DFT results

HSE predicts that oxygen vacancy with incorporated sulfur near the interface between amorphous La2O3 and the amorphous SiO2 beneath it (1.8 angstroms inside the La2O3 (amorphous) from interface 1) (remark: one site in one model; the defect moves or rebonds away from this site; a lower structure may be missing; the passivant doesn't stay bonded at the defect; includes a wider rearrangement of the stack; an unsure charge correction; its depth differs with its charge; not checked against measurements) has a passivation reaction energy (negative if exothermic) exchanging atoms with orthorhombic S8, Fermi level at mid-gap of amorphous La2O3 of -1.21 eV and a ΔE for passivation by H2S with H2 released, negative if exothermic, EF at mid-gap of a-La2O3 of -0.78 eV.